BeO$_7$Si$_2$Sr$_2$ (P$\bar{4}$2$_1$m)
functional: r2SCAN
magnetization M: 0.0 Bohr magnetons per atom

NaLaMgWO6 (Pc)
functional: r2SCAN
crystal density: 6.47 g/cm3
E$_{compound}$ − E$_{competing}$ phases: 31 meV per atom
cohesive energy (E$_{coh}$): 6.05 eV atom⁻¹

In$_2$SnTe (Pmma)
functional: r2SCAN
V/N: 37 Å³/atom

Co$_5$MgNi$_4$Y$_2$ (Cm)
functional: r2SCAN
crystal density: 7.30 g/cm3
E$_{compound}$ − E$_{competing}$ phases: 51 meV per atom
cohesive energy (E$_{coh}$): 4.51 eV atom⁻¹
DOS(E$_F$): 0.83 per eV per atom